Relaxed structures from a DFT study of a C vacancy near the interface of nitrided SiO2 on the polar faces of 4H-SiC

They can include metastable forms and reference structures, such as a clean host or a free molecule. Learned potentials proposed many of the starting structures, and made any amorphous part.

A periodic cell (C82H3N13O62Si122, charge -4), relaxed in r2SCAN:
282
Lattice="11.0972 0 0 -0.4268 11.089 0 -0.4669 -0.38 26.8402" pbc="T T T"
C 8.013 0.675 0.561
C 2.011 2.011 0.697
C 4.62 6.368 0.667
C 0.133 7.957 0.664
C 10.152 2.953 0.808
C 1.309 5.093 0.808
N 5.057 1.249 0.937
N 4.205 3.944 0.877
N 8.422 8.851 0.884
N 5.463 9.516 0.906
N 2.463 10.296 0.922
N 10.565 10.973 0.902
N 7.145 3.487 1.018
Si 5.776 4.788 1.003
N 9.197 5.839 1.014
Si 1.927 8.613 1.086
Si 9.754 1.14 1.312
Si 3.21 5.366 1.298
Si 10.052 9.302 1.306
Si 7.134 10.004 1.279
Si 1.584 0.324 1.369
Si 6.713 1.858 1.381
Si 3.778 2.401 1.363
Si 0.813 3.357 1.395
Si 8.744 4.128 1.433
Si -0.162 6.244 1.435
Si 7.948 7.18 1.43
Si 5.476 7.741 1.419
Si 4.192 10.674 1.376
C 2.082 8.433 3.067
C 9.724 1.122 3.215
C 5.92 4.818 3.177
C 2.973 5.501 3.216
C 10.176 9.222 3.211
C 7.183 10.017 3.217
C 1.619 0.353 3.251
C 6.744 1.81 3.264
C 3.75 2.517 3.26
C 0.795 3.319 3.268
C 8.872 4.07 3.302
C -0.067 6.263 3.286
C 8.051 7.059 3.321
C 5.106 7.766 3.286
C 4.181 10.682 3.263
Si 5.477 3.098 3.827
Si 4.667 6.022 3.843
Si 1.678 6.731 3.8
Si 3.773 8.948 3.823
Si 0.793 9.689 3.811
Si 6.314 0.106 3.892
Si 3.334 0.821 3.898
Si 0.343 1.589 3.87
Si 8.439 2.339 3.882
Si 2.517 3.798 3.869
Si 10.587 4.543 3.896
Si 7.578 5.313 3.873
Si 9.748 7.511 3.897
Si 6.777 8.286 3.915
Si 8.887 10.474 3.851
C 1.642 6.76 5.737
C 0.78 9.699 5.735
C 6.311 0.107 5.795
C 3.328 0.84 5.792
C 0.34 1.585 5.767
C 8.45 2.327 5.782
C 5.47 3.075 5.755
C 2.489 3.806 5.771
C 10.591 4.547 5.784
C 7.593 5.303 5.786
C 4.627 6.031 5.767
C 9.743 7.512 5.793
C 6.753 8.266 5.812
C 3.745 8.97 5.754
C 8.882 10.46 5.76
Si 1.619 0.339 6.38
Si 9.731 1.091 6.388
Si 6.736 1.843 6.396
Si 3.771 2.579 6.386
Si 0.779 3.316 6.383
Si 8.87 4.069 6.387
Si 5.889 4.801 6.394
Si 2.926 5.537 6.377
Si -0.072 6.279 6.383
Si 8.028 7.021 6.413
Si 5.036 7.75 6.394
Si 2.052 8.475 6.387
Si 10.168 9.234 6.393
Si 7.174 9.979 6.414
Si 4.175 10.693 6.405
C 1.616 0.344 8.273
C 9.725 1.09 8.275
C 6.738 1.849 8.298
C 3.767 2.585 8.28
C 0.771 3.32 8.273
C 8.865 4.073 8.273
C 5.883 4.803 8.3
C 2.912 5.544 8.277
C -0.088 6.287 8.277
C 8.022 7.025 8.315
C 5.027 7.757 8.301
C 2.037 8.487 8.299
C 10.159 9.243 8.299
C 7.165 9.981 8.308
C 4.173 10.702 8.309
Si -0.083 -0.122 8.934
Si 8.016 0.616 8.931
Si 5.03 1.348 8.93
Si 2.064 2.066 8.881
Si 10.133 2.826 8.865
Si 7.164 3.58 8.926
Si 4.178 4.311 8.938
Si 1.202 5.073 8.889
Si 9.309 5.788 8.928
Si 6.306 6.529 8.934
Si 3.32 7.262 8.945
Si 0.329 8.003 8.942
Si 8.449 8.756 8.935
Si 5.454 9.476 8.943
Si 2.461 10.208 8.944
C 2.066 2.065 10.749
C 10.121 2.831 10.721
C -0.082 -0.103 10.847
C 8.012 0.62 10.827
C 5.021 1.354 10.828
C 7.164 3.591 10.826
C 1.192 5.09 10.762
C 9.305 5.79 10.838
C 6.301 6.538 10.84
C 8.441 8.771 10.836
C 5.439 9.475 10.849
C 4.173 4.319 10.859
C 3.306 7.258 10.856
C 0.307 8.011 10.854
C 2.446 10.206 10.856
Si 0.76 3.324 11.184
Si 9.726 1.145 11.442
Si 6.729 1.863 11.438
Si 8.893 4.047 11.446
Si 8.02 7.037 11.437
Si 1.631 0.39 11.508
Si 3.721 2.582 11.468
Si 5.89 4.812 11.472
Si 2.862 5.535 11.503
Si -0.085 6.269 11.498
Si 5.004 7.746 11.489
Si 2.009 8.477 11.493
Si 10.145 9.27 11.476
Si 7.142 9.992 11.452
Si 4.153 10.716 11.465
C 0.75 3.307 12.917
C 9.731 1.168 13.338
C 6.689 1.876 13.315
C 8.013 7.052 13.309
C 7.125 10.005 13.35
C 3.702 2.603 13.377
C 8.915 4.046 13.372
C 5.92 4.823 13.399
C 2.838 5.5 13.448
C 4.982 7.713 13.419
C 1.973 8.476 13.398
C 10.125 9.307 13.398
C 4.149 10.695 13.366
C 1.612 0.41 13.491
C -0.113 6.242 13.459
Si 6.256 0.152 13.948
Si 8.416 2.352 13.904
Si 2.237 3.728 13.932
Si -0.364 4.374 13.928
Si 7.677 5.324 13.931
Si 3.694 8.971 13.937
Si 3.348 0.881 13.987
Si 0.363 1.802 13.958
Si 5.426 3.12 13.989
Si 9.694 7.575 13.953
Si 6.71 8.258 13.968
Si 8.821 10.557 13.956
Si 4.567 5.961 14.051
Si 1.571 6.718 14.106
Si 0.725 9.754 14.078
C 0.739 3.283 15.239
H 6.721 8.248 15.452
O 3.627 0.968 15.638
O 8.381 2.197 15.56
O 7.944 5.456 15.562
O 3.49 8.907 15.574
O 8.529 10.74 15.598
N 6.287 0.414 15.704
O 4.585 5.713 15.71
N 9.514 7.777 15.679
N 5.379 3.114 15.767
N 0.739 9.437 15.841
N 1.601 6.786 15.935
Si 7.907 0.77 16.188
Si 5.041 1.475 16.291
H 0.72 3.267 16.33
Si 2.124 8.432 16.309
Si 8.968 6.34 16.45
Si 5.018 4.515 16.729
Si -0.637 8.806 16.699
O 10.319 5.47 16.818
Si 0.566 6.298 17.276
O 6.111 5.19 17.748
O 7.878 0.911 17.774
O 3.904 3.972 17.83
O 8.181 6.829 17.754
O -0.014 7.744 17.776
O 9.715 9.735 17.814
O 4.874 1.546 17.92
O 2.563 8.457 17.851
Si 6.848 6.389 18.54
Si 3.966 2.63 18.749
O 5.909 7.711 18.702
O 0.236 0.708 18.781
O 1.031 5.74 18.769
O 2.466 2.054 18.933
Si 9.959 10.535 19.189
Si 7.571 0.447 19.279
O 5.999 10.378 19.346
Si 2.42 8.926 19.372
O 2.045 10.501 19.36
Si 1.669 0.809 19.538
O 8.964 -0.162 19.789
Si 5.496 8.872 19.761
O 7.402 5.874 19.957
O 3.902 8.842 20.008
O 7.349 1.802 20.129
O 1.351 7.967 20.124
O 4.55 2.851 20.232
Si 0.589 6.505 20.183
O 10.045 6.325 20.402
O -0.43 9.886 20.53
O 8.859 3.943 20.94
Si 8.664 5.579 20.933
O 1.338 0.952 21.13
O 6.177 8.455 21.153
Si 7.827 2.757 21.369
O 1.205 5.91 21.556
Si 5.037 2.726 21.775
Si 0.147 10.753 21.801
O 6.468 3.49 21.887
O 5.425 1.2 22.183
O 7.585 10.358 22.174
O 8.159 6.032 22.387
O 8.513 1.822 22.502
Si 6.523 9.196 22.54
O 10.461 0.119 22.741
O 1.223 9.978 22.723
O 3.883 3.247 22.754
Si 8.894 0.326 23.012
Si 1.129 5.848 23.18
O 5.214 9.89 23.172
Si 5.224 0.314 23.53
O 1.608 4.348 23.512
O 7.129 8.139 23.544
O -0.373 6.127 23.703
Si 7.355 6.54 23.719
O 3.642 0.373 23.756
Si 2.99 3.695 24.042
O 2.072 6.889 23.957
O 6.013 5.784 24.085
Si 2.013 10.444 24.08
O 8.558 -0.009 24.567
O 6.095 0.85 24.8
O 2.702 9.216 24.788
O 3.807 4.727 24.905
O 8.41 6.502 24.934
O 2.507 2.468 24.963
O 1.418 0.105 25.065
Si 9.921 6.047 25.128
O 4.388 7.281 25.133
O -0.133 2.124 25.203
Si 2.839 7.669 25.163
O 8.236 2.336 25.349
O 9.903 4.451 25.449
Si 4.96 5.742 25.485
Si 7.562 0.849 25.556
Si 1.341 1.61 25.678
Si 9.683 2.899 25.846
O -0.425 7.152 26.086
O 6.072 4.911 26.381
H 0.815 4.689 26.556
O 2.178 7.514 26.639

A periodic cell (C82H3N13O62Si122, charge -3, net moment 1 μB), relaxed in r2SCAN:
282
Lattice="11.0972 0 0 -0.4268 11.089 0 -0.4669 -0.38 26.8402" pbc="T T T"
C 7.992 0.7 0.564
C 1.987 2.014 0.705
C 0.12 7.965 0.67
C 10.124 2.962 0.813
C 1.268 5.106 0.835
C 4.527 6.385 0.824
N 5.031 1.261 0.938
N 4.145 3.953 0.871
Si 5.676 4.85 0.947
N 8.4 8.87 0.895
N 5.449 9.521 0.919
N 2.446 10.298 0.93
N 10.546 10.981 0.912
N 7.091 3.543 0.983
N 9.152 5.862 1.014
Si 1.924 8.612 1.085
Si 9.733 1.152 1.319
Si 10.036 9.314 1.313
Si 7.113 10.03 1.284
Si 1.566 0.33 1.378
Si 6.681 1.898 1.37
Si 3.75 2.409 1.372
Si 0.785 3.361 1.407
Si 8.702 4.147 1.424
Si 3.156 5.369 1.359
Si -0.197 6.256 1.445
Si 7.933 7.209 1.447
Si 5.44 7.742 1.444
Si 4.175 10.684 1.385
C 2.069 8.433 3.075
C 9.706 1.131 3.222
C 5.896 4.825 3.202
C 10.159 9.229 3.219
C 7.168 10.029 3.223
C 1.602 0.357 3.26
C 6.726 1.829 3.257
C 3.729 2.526 3.27
C 0.771 3.321 3.279
C 8.846 4.082 3.297
C 2.934 5.491 3.265
C -0.094 6.27 3.295
C 8.031 7.071 3.333
C 5.103 7.79 3.317
C 4.165 10.695 3.269
Si 5.459 3.114 3.833
Si 4.647 6.032 3.841
Si 1.653 6.732 3.819
Si 3.764 8.961 3.834
Si 0.779 9.693 3.819
Si 6.298 0.123 3.892
Si 3.318 0.832 3.906
Si 0.325 1.594 3.878
Si 8.419 2.351 3.883
Si 2.491 3.796 3.896
Si 10.563 4.547 3.9
Si 7.55 5.32 3.883
Si 9.73 7.519 3.908
Si 6.762 8.302 3.941
Si 8.872 10.485 3.858
C 1.627 6.768 5.75
C 0.772 9.704 5.742
C 6.302 0.118 5.798
C 3.319 0.846 5.799
C 0.329 1.591 5.775
C 8.437 2.338 5.785
C 5.456 3.082 5.765
C 2.474 3.806 5.791
C 10.577 4.553 5.79
C 7.583 5.314 5.796
C 4.614 6.04 5.776
C 9.732 7.521 5.801
C 6.748 8.278 5.83
C 3.734 8.978 5.765
C 8.873 10.47 5.767
Si 1.611 0.345 6.384
Si 9.718 1.102 6.392
Si 6.725 1.853 6.4
Si 3.759 2.583 6.396
Si 0.766 3.321 6.395
Si 8.857 4.077 6.393
Si 5.877 4.81 6.398
Si 2.914 5.543 6.383
Si -0.084 6.286 6.39
Si 8.019 7.03 6.423
Si 5.025 7.757 6.4
Si 2.042 8.481 6.396
Si 10.158 9.241 6.398
Si 7.164 9.991 6.423
Si 4.166 10.7 6.409
C 1.607 0.348 8.276
C 9.716 1.097 8.279
C 6.729 1.855 8.302
C 3.758 2.59 8.288
C 0.76 3.324 8.283
C 8.856 4.078 8.279
C 5.874 4.809 8.305
C 2.902 5.548 8.284
C -0.099 6.292 8.283
C 8.015 7.03 8.323
C 5.019 7.763 8.308
C 2.03 8.492 8.307
C 10.151 9.25 8.303
C 7.157 9.989 8.315
C 4.164 10.709 8.313
Si -0.092 -0.116 8.936
Si 8.008 0.623 8.934
Si 5.021 1.354 8.933
Si 2.056 2.07 8.884
Si 10.123 2.831 8.87
Si 7.155 3.585 8.929
Si 4.169 4.316 8.941
Si 1.193 5.078 8.892
Si 9.3 5.792 8.932
Si 6.298 6.533 8.938
Si 3.313 7.265 8.947
Si 0.32 8.008 8.945
Si 8.441 8.762 8.938
Si 5.445 9.481 8.945
Si 2.453 10.215 8.947
C 10.113 2.833 10.726
C -0.087 -0.1 10.847
C 8.006 0.626 10.83
C 5.014 1.358 10.832
C 2.06 2.067 10.752
C 7.159 3.592 10.83
C 1.186 5.093 10.765
C 9.298 5.793 10.842
C 6.297 6.54 10.843
C 8.437 8.774 10.839
C 4.166 4.321 10.861
C 3.3 7.263 10.86
C 0.301 8.012 10.861
C 5.434 9.478 10.85
C 2.441 10.213 10.861
Si 0.754 3.325 11.189
Si 9.724 1.145 11.443
Si 6.72 1.866 11.44
Si 8.889 4.053 11.447
Si 8.014 7.04 11.438
Si 1.622 0.394 11.511
Si 3.717 2.587 11.468
Si 5.884 4.815 11.475
Si 2.86 5.537 11.501
Si -0.092 6.269 11.5
Si 5.002 7.747 11.489
Si 2.005 8.483 11.493
Si 10.142 9.277 11.478
Si 7.138 9.996 11.453
Si 4.152 10.719 11.463
C 0.751 3.308 12.921
C 9.728 1.169 13.335
C 6.692 1.879 13.315
C 8.015 7.055 13.311
C 7.126 10.006 13.348
C 3.703 2.607 13.377
C 8.915 4.047 13.37
C 5.92 4.828 13.401
C 2.839 5.506 13.441
C 4.984 7.719 13.419
C 1.978 8.48 13.393
C 10.127 9.312 13.398
C 4.152 10.7 13.362
C 1.614 0.413 13.488
C -0.112 6.249 13.46
Si 6.262 0.155 13.946
Si 8.417 2.354 13.914
Si 2.236 3.733 13.939
Si -0.36 4.375 13.93
Si 7.68 5.326 13.934
Si 3.696 8.976 13.937
Si 3.346 0.884 13.988
Si 0.363 1.806 13.97
Si 5.429 3.123 13.988
Si 9.696 7.581 13.96
Si 6.713 8.261 13.97
Si 8.82 10.56 13.954
Si 4.566 5.964 14.051
Si 1.577 6.724 14.107
Si 0.73 9.757 14.077
C 0.748 3.301 15.244
H 6.724 8.253 15.453
O 3.636 0.966 15.631
O 8.386 2.197 15.565
O 7.966 5.457 15.559
O 3.5 8.921 15.57
O 8.539 10.739 15.596
N 6.295 0.412 15.7
O 4.582 5.708 15.705
N 9.525 7.781 15.682
N 5.383 3.11 15.762
N 0.748 9.442 15.836
N 1.619 6.796 15.923
Si 7.915 0.766 16.191
Si 5.048 1.471 16.288
H 0.731 3.289 16.335
Si 2.136 8.443 16.307
Si 8.987 6.34 16.452
Si 5.019 4.51 16.725
Si -0.621 8.806 16.704
O 10.342 5.472 16.812
Si 0.594 6.296 17.265
O 6.12 5.185 17.73
O 7.89 0.9 17.776
O 3.909 3.962 17.824
O 8.194 6.827 17.751
O 0.011 7.739 17.77
O 2.583 8.468 17.845
O 9.741 9.734 17.821
O 4.876 1.532 17.912
Si 6.86 6.378 18.528
Si 3.978 2.621 18.743
O 1.091 5.736 18.743
O 5.923 7.696 18.703
O 0.256 0.703 18.809
O 2.482 2.053 18.963
Si 9.982 10.524 19.204
Si 7.592 0.431 19.281
O 6.016 10.366 19.343
Si 2.446 8.926 19.37
O 2.068 10.499 19.37
Si 1.689 0.802 19.564
O 8.982 -0.181 19.792
Si 5.516 8.862 19.758
O 7.425 5.844 19.935
O 3.924 8.832 20.011
O 7.371 1.784 20.135
O 1.38 7.958 20.116
O 4.605 2.838 20.206
Si 0.636 6.491 20.157
O 10.093 6.289 20.325
O -0.411 9.868 20.545
O 8.881 3.923 20.923
Si 8.719 5.556 20.866
O 1.364 0.926 21.16
O 6.202 8.449 21.152
Si 7.853 2.74 21.369
O 1.225 5.907 21.55
Si 5.063 2.676 21.75
Si 0.169 10.724 21.822
O 6.486 3.452 21.905
O 5.444 1.15 22.162
O 7.596 10.375 22.171
O 8.284 6.075 22.32
O 8.558 1.823 22.505
Si 6.551 9.202 22.53
O 3.863 3.157 22.697
O 1.237 9.939 22.748
O 10.483 0.088 22.766
Si 8.918 0.324 23.021
Si 1.156 5.825 23.172
O 5.242 9.861 23.195
Si 5.238 0.289 23.525
O 1.617 4.313 23.482
O 7.188 8.145 23.523
Si 7.463 6.559 23.624
O -0.334 6.118 23.717
O 3.658 0.342 23.76
O 6.103 5.754 23.878
Si 2.989 3.627 23.983
O 2.122 6.831 23.973
Si 2.041 10.402 24.099
O 8.563 -0.008 24.574
O 6.098 0.854 24.791
O 3.888 4.662 24.777
O 2.762 9.169 24.78
O 8.426 6.458 24.899
O 2.504 2.45 24.961
O 1.453 0.072 25.091
Si 9.946 6.033 25.129
O 4.429 7.19 25.133
O -0.137 2.094 25.212
Si 5.078 5.678 25.181
Si 2.876 7.621 25.177
O 8.233 2.342 25.344
O 9.924 4.441 25.461
Si 7.559 0.854 25.551
Si 1.342 1.586 25.683
Si 9.684 2.888 25.848
O -0.444 7.156 26.094
O 5.998 4.999 26.324
H 0.807 4.705 26.582
O 2.18 7.517 26.639

A periodic cell (C82H3N13O62Si122, charge -2), relaxed in r2SCAN:
282
Lattice="11.0972 0 0 -0.4268 11.089 0 -0.4669 -0.38 26.8402" pbc="T T T"
C 7.988 0.704 0.567
C 1.983 2.013 0.707
C 0.117 7.966 0.67
C 10.12 2.964 0.817
C 1.264 5.107 0.84
C 4.525 6.383 0.85
N 5.027 1.262 0.941
N 4.137 3.952 0.868
Si 5.664 4.854 0.915
N 8.397 8.872 0.899
N 5.446 9.521 0.923
N 2.443 10.298 0.933
N 10.543 10.982 0.916
N 7.081 3.553 0.98
N 9.147 5.865 1.018
Si 1.921 8.612 1.083
Si 9.729 1.154 1.32
Si 10.034 9.315 1.313
Si 7.11 10.033 1.283
Si 1.563 0.33 1.378
Si 6.675 1.904 1.369
Si 3.745 2.409 1.371
Si 0.781 3.361 1.408
Si 8.696 4.151 1.423
Si 3.151 5.367 1.365
Si -0.2 6.257 1.446
Si 7.931 7.212 1.45
Si 5.442 7.743 1.447
Si 4.173 10.685 1.384
C 2.067 8.433 3.078
C 9.703 1.131 3.226
C 5.894 4.823 3.222
C 10.157 9.23 3.222
C 7.165 10.031 3.227
C 1.6 0.357 3.264
C 6.723 1.832 3.259
C 3.726 2.528 3.274
C 0.768 3.321 3.284
C 8.842 4.083 3.3
C 2.93 5.489 3.273
C -0.098 6.271 3.299
C 8.028 7.072 3.338
C 5.102 7.793 3.323
C 4.162 10.696 3.272
Si 5.457 3.117 3.834
Si 4.646 6.032 3.837
Si 1.65 6.732 3.819
Si 3.762 8.962 3.833
Si 0.777 9.693 3.817
Si 6.296 0.125 3.891
Si 3.316 0.832 3.905
Si 0.322 1.594 3.877
Si 8.415 2.353 3.881
Si 2.487 3.795 3.897
Si 10.56 4.547 3.899
Si 7.545 5.321 3.885
Si 9.727 7.52 3.907
Si 6.76 8.305 3.943
Si 8.87 10.486 3.857
C 0.77 9.704 5.745
C 6.3 0.119 5.801
C 3.317 0.846 5.802
C 0.326 1.591 5.78
C 8.434 2.339 5.788
C 5.454 3.081 5.771
C 2.472 3.806 5.798
C 10.575 4.553 5.795
C 7.583 5.317 5.801
C 4.611 6.042 5.78
C 1.624 6.77 5.754
C 9.73 7.522 5.804
C 6.746 8.28 5.837
C 3.732 8.98 5.769
C 8.871 10.47 5.771
Si 1.61 0.345 6.379
Si 9.715 1.103 6.388
Si 6.722 1.853 6.399
Si 3.759 2.583 6.393
Si 0.764 3.321 6.394
Si 8.854 4.078 6.389
Si 5.875 4.811 6.393
Si 2.913 5.545 6.378
Si -0.086 6.288 6.385
Si 8.018 7.031 6.42
Si 5.022 7.758 6.399
Si 2.041 8.483 6.396
Si 10.156 9.24 6.395
Si 7.162 9.993 6.424
Si 4.164 10.701 6.406
C 1.605 0.347 8.277
C 9.713 1.096 8.28
C 6.728 1.854 8.309
C 3.757 2.59 8.29
C 0.759 3.325 8.292
C 8.852 4.079 8.28
C 5.872 4.81 8.309
C 2.901 5.55 8.285
C -0.102 6.294 8.283
C 8.013 7.031 8.326
C 5.016 7.764 8.314
C 2.029 8.493 8.316
C 10.148 9.249 8.306
C 7.154 9.991 8.323
C 4.162 10.71 8.318
Si -0.094 -0.116 8.927
Si 8.008 0.625 8.934
Si 5.019 1.354 8.931
Si 2.058 2.066 8.875
Si 10.116 2.83 8.862
Si 7.152 3.585 8.925
Si 4.168 4.317 8.933
Si 1.192 5.083 8.881
Si 9.297 5.793 8.926
Si 6.296 6.534 8.935
Si 3.312 7.264 8.945
Si 0.318 8.008 8.941
Si 8.439 8.762 8.937
Si 5.443 9.481 8.943
Si 2.452 10.217 8.943
C 2.062 2.06 10.749
C 10.106 2.829 10.722
C -0.091 -0.104 10.844
C 8.007 0.63 10.841
C 5.011 1.357 10.839
C 7.157 3.591 10.834
C 1.186 5.099 10.756
C 9.295 5.793 10.842
C 6.295 6.539 10.845
C 8.435 8.773 10.842
C 4.165 4.323 10.861
C 3.297 7.263 10.869
C 0.298 8.009 10.867
C 5.433 9.477 10.855
C 2.44 10.217 10.871
Si 0.752 3.327 11.152
Si 9.727 1.138 11.437
Si 6.717 1.868 11.441
Si 8.884 4.058 11.436
Si 8.01 7.04 11.437
Si 1.607 0.387 11.496
Si 3.723 2.594 11.457
Si 5.884 4.817 11.476
Si 2.862 5.535 11.492
Si -0.1 6.269 11.491
Si 5.004 7.745 11.492
Si 2.002 8.485 11.493
Si 10.136 9.274 11.477
Si 7.138 9.994 11.456
Si 4.157 10.718 11.462
C 0.751 3.325 12.883
C 9.74 1.168 13.345
C 6.697 1.882 13.318
C 8.014 7.055 13.311
C 3.703 2.608 13.377
C 8.916 4.047 13.365
C 5.921 4.83 13.402
C 2.837 5.502 13.449
C 4.982 7.722 13.424
C 1.978 8.479 13.392
C 10.125 9.311 13.397
C 7.122 10.007 13.352
C 4.148 10.707 13.363
C 1.605 0.414 13.499
C -0.113 6.249 13.463
Si 0.372 1.835 13.905
Si 8.42 2.357 13.93
Si 2.228 3.733 13.899
Si -0.361 4.379 13.907
Si 7.681 5.329 13.935
Si 3.694 8.979 13.943
Si 6.264 0.158 13.952
Si 3.346 0.886 14.009
Si 5.436 3.128 13.993
Si 9.69 7.582 13.967
Si 6.713 8.261 13.977
Si 8.814 10.554 13.954
Si 4.568 5.965 14.057
Si 1.576 6.727 14.12
Si 0.729 9.745 14.077
C 0.746 3.298 15.206
H 6.726 8.253 15.459
O 3.641 0.973 15.639
O 8.396 2.197 15.574
O 7.98 5.452 15.555
O 3.493 8.938 15.571
O 8.553 10.746 15.594
N 6.301 0.416 15.701
O 4.571 5.697 15.704
N 9.518 7.785 15.683
N 5.384 3.112 15.761
N 0.739 9.445 15.832
N 1.626 6.805 15.921
Si 7.921 0.764 16.203
Si 5.057 1.474 16.302
H 0.729 3.275 16.296
Si 2.133 8.455 16.316
Si 8.995 6.337 16.455
Si 5.023 4.511 16.735
Si -0.628 8.807 16.71
O 10.36 5.469 16.779
Si 0.601 6.297 17.267
O 6.127 5.191 17.723
O 7.892 0.897 17.782
O 3.912 3.958 17.823
O 8.209 6.813 17.757
O 0.009 7.737 17.763
O 2.579 8.478 17.847
O 9.738 9.736 17.823
O 4.885 1.534 17.918
Si 6.868 6.377 18.536
O 1.098 5.734 18.736
O 5.939 7.7 18.699
O 0.27 0.693 18.803
Si 3.983 2.621 18.754
O 2.488 2.049 18.966
Si 9.989 10.522 19.211
Si 7.597 0.43 19.296
O 6.021 10.365 19.344
Si 2.453 8.926 19.381
O 2.084 10.5 19.384
Si 1.696 0.799 19.574
O 8.99 -0.18 19.796
Si 5.526 8.859 19.762
O 7.428 5.835 19.937
O 3.934 8.818 20.007
O 7.377 1.785 20.141
O 1.384 7.953 20.111
O 4.619 2.841 20.207
Si 0.642 6.487 20.16
O 10.1 6.281 20.308
O -0.403 9.863 20.546
O 8.886 3.922 20.928
Si 8.729 5.554 20.865
O 1.361 0.925 21.165
O 6.214 8.447 21.153
Si 7.858 2.74 21.38
O 1.227 5.905 21.551
Si 5.067 2.669 21.755
Si 0.172 10.719 21.829
O 6.489 3.447 21.916
O 5.446 1.141 22.16
O 7.59 10.388 22.17
O 8.306 6.092 22.312
O 8.569 1.826 22.513
Si 6.557 9.205 22.532
O 3.853 3.14 22.687
O 10.483 0.079 22.769
O 1.242 9.934 22.751
Si 8.921 0.325 23.026
Si 1.156 5.819 23.175
O 5.242 9.853 23.196
Si 5.239 0.282 23.525
O 1.611 4.304 23.477
O 7.206 8.155 23.524
Si 7.478 6.569 23.613
O -0.333 6.116 23.718
O 3.66 0.337 23.764
O 6.112 5.763 23.839
Si 2.983 3.617 23.973
O 2.123 6.822 23.978
Si 2.044 10.396 24.105
O 8.565 -0.009 24.578
O 3.893 4.657 24.749
O 6.098 0.85 24.79
O 2.765 9.162 24.786
O 8.424 6.449 24.899
O 2.503 2.449 24.965
O 1.455 0.067 25.096
Si 5.088 5.671 25.131
Si 9.946 6.03 25.13
O 4.43 7.175 25.138
O -0.14 2.089 25.216
Si 2.877 7.613 25.18
O 8.23 2.343 25.347
O 9.926 4.44 25.468
Si 7.558 0.853 25.55
Si 1.34 1.582 25.683
Si 9.682 2.887 25.849
O -0.447 7.156 26.097
O 5.98 5.001 26.298
H 0.806 4.706 26.587
O 2.184 7.511 26.646
